formula; space group; system; functional; remark; result; experimental value
Co; P63/mmc, #194; (4-1-30) surface plane, miscut from (10-10), no reconstruction, short first interlayer spacing on the terrace, second-lowest-energy step-edge termination (PBEsol), minimum coordination number 5 at Co; r²SCAN+rVV10 on rescaled PBEsol geometries; "not checked against measurements; a single point with large forces left, so relaxing it would change the energy"; surface energy 3.06 J/m²; Co (Fm-3m): mean surface energy = 1.95 J/m² (solid-vapour, near melting point)
free-standing (010) slab of nonpolar orthorhombic (Pbcn) ZrO2 with 6 cation layers; -; Miller indices referred to a 5.0 × 5.6 × 5.2 Å cell, 1 H2O adsorbed per 26 Å² surface cell on each side; LDA on r²SCAN+rVV10 geometries; "the same calculation in r2SCAN+rVV10 missed its lab check; the Pbcn crystal isn't quite a minimum; it may have no barrier to the lower form; only metastable"; surface energy (mean of both faces, relative to the crystal and free H2O at 0 K) 0.57 J/m²; -
unsupported (010) thin film of β-phase (C2/m) Ga2O3 with a thickness of 10 cation layers; -; Miller indices referred to a 12.2 × 3.0 × 5.8 Å cell, 3 NH3 adsorbed per 69 Å² surface cell on each side; r²SCAN on r²SCAN+rVV10 geometries; not checked against measurements; "surface energy (mean of both faces, relative to the crystal and free NH3 at 0 K) 0.48 J/m²; energy relative to the bulk β (C2/m) phase and free NH3 at 0 K 104.4 meV per cation; energy change from the bare film (per NH3 taken up, negative if favorable) -1.501 eV"; -
free-standing (01-11) film of hexagonal La2O3, space group P-3m1, 6 cation layers thick; -; p(2×1), on each face 1 O each exchanged for 2 Cl per 55 Å² cell, hkl on a = 3.9, b = 3.9, c = 6.1 Å; r²SCAN on r²SCAN+rVV10 geometries; not checked against measurements; "surface energy (mean of both faces, relative to the crystal and free HCl and H2O at 0 K) -0.18 J/m²; energy relative to the bulk hexagonal (P-3m1) phase and free HCl and H2O at 0 K -50.2 meV per cation; energy change from the bare film (per O replaced by 2 Cl, taking up HCl and giving off H2O, negative if favorable) -3.169 eV; magnitude of the difference between its faces' vacuum levels 0.00 eV"; -